DFT results

Task: estimate the ωB97M-V//r2SCAN+rVV10 with a CCSD(T) cluster correction result for the etch step (*O)3SiF + HCl(g) → (*O)2SiClF + *OH (HCl breaking the Si-O back bond) on OH-covered amorphous SiO2 (4.1 nm⁻²) (initial first coordination shell of one Si: F at 1.59 Å and O at 1.60, 1.63, 1.63 Å, in-plane cell area 1.45 nm²) (remark: not checked against measurements; one patch of a glass that a learned potential made; one site of one small amorphous model; the reference surface relaxed to a lower form; the surface is metastable, as it has a lower form).
Answer: reactant adsorption energy before reaction (negative means binding) -0.36 eV and E(product) − E(separated reactants) -0.44 eV

Task: estimate the ωB97M-V//r2SCAN+rVV10 result for the reaction Si2H6(g) → SiH3* + SiH3* (dissociative adsorption) at the two atoms of one dimer (bare Ge and bare Ge) on H/Si(001)-(2×1), H-covered everywhere but the reaction site (2.36 nm² surface cell) (remark: not checked against measurements).
Answer: reactant adsorption energy (negative if bound) -0.54 eV and energy of the product relative to the separated reactants -2.42 eV